Calculated properties

According to r2SCAN with a full core hole, an O atom (neighbours Zn at 1.84 Å (which has 3 O), Ga at 1.86 Å (4 O), Zn at 1.90 Å (4 O); 3.05 Å from the defect) at an O vacancy (charge +2; the missing O was bonded to 2 Ga and 1 Zn; nearest metals Zn at 2.8 Å, Ga at 3.0 Å, Ga at 3.1 Å, Ga at 3.1 Å and Zn at 3.1 Å) in InGaZnO4 (amorphous, low density, 5.24 g/cm³) (remark: such values missed their lab check; a learned potential made the glass; includes a lasting rearrangement of the glass) has a shift of the onset of the O K-edge absorption (relative to the same atom without the defect) of 0.01 eV and a shift of the centroid of the O K-edge absorption (relative to the same atom without the defect) of 0.04 eV.